DFT results

formula  symmetry  system  theory  remark  result
ScInGa2O6  R3, rhombohedral  -3.6% uniaxial strain along [1-100], other dimensions held  GGA-PBEsol  -  energy relative to the unstrained cell 15.99 meV/atom; uniaxial stress, positive in tension -12.88 GPa
L10 NiCu  -  +3% biaxial strain in the (100) plane  PET-OMAD-S (machine-learned potential)  -  energy relative to the unstrained cell 19.09 meV/atom; mean in-plane stress, positive in tension 9.187 GPa
WMoS4  P-6m2, hexagonal  +2% biaxial strain in the (0001) plane  DFT-LDA  -  energy relative to the unstrained cell 12.28 meV/atom; mean in-plane stress, positive in tension 5.752 GPa
InGa4AlAs6  P3m1, trigonal  -1.5% uniaxial strain along [0001]  GFN1-xTB (tight binding)  -  energy relative to the unstrained cell 1.770 meV/atom; uniaxial stress, positive in tension -1.541 GPa
TaNbAsP  Imm2, orthorhombic  -0.5% biaxial strain in the (100) plane  GGA-PBEsol  -  energy relative to the unstrained cell 0.824 meV/atom; mean in-plane stress, positive in tension -1.607 GPa
HgZnS2  P3m1  -1.6% uniaxial strain along [0001]  GGA-PBE  -  energy relative to the unstrained cell 1.755 meV/atom; uniaxial stress, positive in tension -1.427 GPa
Mg2Cu  Fddd, orthorhombic  +1% uniaxial strain along [010]  PET-OMat-S (machine-learned potential)  -  energy relative to the unstrained cell 0.432 meV/atom; uniaxial stress, positive in tension 0.762 GPa
SrLaGaO4  I4mm, tetragonal  -1.5% biaxial strain in the (110) plane  vdW-DF-cx  -  energy relative to the unstrained cell 5.738 meV/atom; mean in-plane stress, positive in tension -4.665 GPa
CrFeNi2  Pmmm  -0.8% biaxial strain in the (001) plane  MEAM (force field)  -  energy relative to the unstrained cell 1.332 meV/atom; mean in-plane stress, positive in tension -2.358 GPa
SnMoS4  P-6m2  -2% biaxial strain in the (0001) plane  PBE+D3(BJ)  -  energy relative to the unstrained cell 12.45 meV/atom; mean in-plane stress, positive in tension -5.166 GPa
LiFeP2O7  P21, monoclinic  -1% uniaxial strain along [001]  SevenNet-l3i5 (machine-learned potential)  not the ground state  energy relative to the unstrained cell 0.359 meV/atom; uniaxial stress, positive in tension -0.917 GPa
HfZrSe4  P-3m1, trigonal  +1% biaxial strain in the (0001) plane  PBE+D3(BJ)  -  energy relative to the unstrained cell 1.760 meV/atom; mean in-plane stress, positive in tension 1.288 GPa
Fe4Co3Pd  Im-3m, cubic  +2.4% shear strain between [001] and [110]  EAM (force field)  -  energy relative to the unstrained cell 2.525 meV/atom; shear stress 2.854 GPa
monoclinic NaOH  P21/m, monoclinic  +2% biaxial strain in the (001) plane, other dimensions held  GGA-PBE  -  energy relative to the unstrained cell 2.571 meV/atom; mean in-plane stress, positive in tension 1.767 GPa
Si3Sn  P-4m2, tetragonal  +1.6% biaxial strain in the (001) plane  r2SCAN meta-GGA  -  energy relative to the unstrained cell 5.163 meV/atom; mean in-plane stress, positive in tension 2.158 GPa
RuCo4Cu  C2/m  +1.2% uniaxial strain along [100]  MACE-MPA-0 (machine-learned potential)  -  energy relative to the unstrained cell 1.461 meV/atom; uniaxial stress, positive in tension 3.310 GPa
Hg5S3Se2  R3m, rhombohedral  +2% biaxial strain in the (0001) plane  GGA-PBEsol  -  energy relative to the unstrained cell 5.889 meV/atom; mean in-plane stress, positive in tension 1.776 GPa
Mg2Al5  I4/mmm, tetragonal  +2.4% uniaxial strain along [110], other dimensions held  PET-OMAD-S (machine-learned potential)  -  energy relative to the unstrained cell 2.612 meV/atom; uniaxial stress, positive in tension 1.924 GPa
Hg3Zn5Se8  Pm, monoclinic  +2% biaxial strain in the (001) plane  DFT-LDA  -  energy relative to the unstrained cell 6.436 meV/atom; mean in-plane stress, positive in tension 2.110 GPa
Ge9Si  R3m, rhombohedral  -1.2% biaxial strain in the (0001) plane  DFT-LDA  -  energy relative to the unstrained cell 3.754 meV/atom; mean in-plane stress, positive in tension -2.375 GPa
LaLuO3  P3m1, trigonal  +1.5% biaxial strain in the (0001) plane  MACE-MPA-0 (machine-learned potential)  -  energy relative to the unstrained cell 4.767 meV/atom; mean in-plane stress, positive in tension 3.387 GPa
Sr3Ru2O7  I4/mmm  -1% uniaxial strain along [100]  MACE-MPA-0 (machine-learned potential)  -  energy relative to the unstrained cell 0.478 meV/atom; uniaxial stress, positive in tension -1.143 GPa
lithium formate monohydrate (LiCH3O3)  -  -1.5% biaxial strain in the (001) plane  PBE+D3(BJ)  -  energy relative to the unstrained cell 0.435 meV/atom; mean in-plane stress, positive in tension -0.488 GPa
MgZn4O5  Cm  -1.2% biaxial strain in the (100) plane  MACE-MPA-0 (machine-learned potential)  -  energy relative to the unstrained cell 2.115 meV/atom; mean in-plane stress, positive in tension -2.280 GPa